First-principles data

At the r²SCAN+rVV10 level, tetragonal BaSe3(101) with a TaN(10-11) (P-6m2) overlayer shows a shortest interatomic distance across the interface of 2.49 Å and an interface dipole potential step ΔV of 0.941 eV.

According to r²SCAN+rVV10, P4mm BaTiO3(110) on Pmc21 ScAlN2(110) [wurtzite (10-10)] has a W_sep of 1.54 J m⁻², a shortest interatomic distance across the interface of 1.84 Å and an interface dipole potential step ΔV of -0.699 eV.

At the r²SCAN+rVV10 with HSE06 band edges level, the face-centered cubic Pt(110)/cubic Sc2O3(110) interface (remark: this method failed a lab check: a barrier's change between two metals on one substrate) shows a Schottky barrier to the conduction band of 2.60 eV and a Schottky barrier to the valence band of 3.09 eV.

According to an optimally tuned hybrid (PBE-based), Mg2AsN3 [No. 36] has an optimally tuned αSR of 26.1 % and a spread of the Wannier function used for tuning of 1.44 Å².